Calculations on trigonal ZnSnMgSe3 (space group P3m1) with rMS-RPBEl yield a formation energy from the elements of -0.58 eV per atom. With MACE-MPA-0 (machine-learned potential), we obtain for Nb4Mn4Ni4Al3Ga (space group P-43m) a formation energy from the elements of -0.26 eV per atom. Calculations on MoPt3 (space group I4/mmm) with DFT (PBEsol) yield a formation energy from the elements of -0.29 eV per atom. Calculations on tetragonal InCuSr2O3S (space group P4/nmm) with HSE06 hybrid DFT yield a formation energy from the elements of -1.93 eV per atom. Calculations on tetragonal PtBaK2O4 (space group I-4m2) with HSE06 hybrid DFT (remark: doubtful: it includes the strain energy of another functional's geometry) yield a formation energy from the elements of -1.40 eV per atom. Calculations on hexagonal Ni7Hf (space group P-6m2) with HSE06 hybrid DFT (remark: doubtful: the cell isn't fully relaxed) yield a formation energy from the elements of -0.14 eV per atom. With PET-MAD-S 1.6 (machine-learned potential), we obtain for cubic CdPo (cadmium polonide) (space group F-43m) a formation energy from the elements of -0.37 eV per atom. Calculations on Ga3Al4As6Sb (space group Imm2) with r2SCAN meta-GGA yield a formation energy from the elements of -0.49 eV per atom.